DFT results

According to r2SCAN meta-GGA, Mn5As (space group C2/m) has a ⟨q_Bader⟩(Mn) of 0.22 e and a ⟨q_Bader⟩(As) of -1.10 e. According to r²SCAN+U+rVV10, NH4Ni(HCO2)Cl2 (space group C2/c) has a ⟨q_Bader⟩(N) of -1.18 e, a ⟨q_Bader⟩(H) of 0.42 e, a ⟨q_Bader⟩(Ni) of 1.26 e, a ⟨q_Bader⟩(C) of 1.69 e, a ⟨q_Bader⟩(O) of -1.27 e and a ⟨q_Bader⟩(Cl) of -0.67 e. At the r2SCAN meta-GGA level, V5Ru4Rh (space group P4/mmm) shows a ⟨q_Bader⟩(V) of 1.12 e, a ⟨q_Bader⟩(Ru) of -1.12 e and a ⟨q_Bader⟩(Rh) of -1.14 e. According to r2SCAN meta-GGA, TiZr2N3 (space group Immm) has a ⟨q_Bader⟩(Zr) of 2.03 e, a ⟨q_Bader⟩(Ti) of 1.76 e and a ⟨q_Bader⟩(N) of -1.94 e.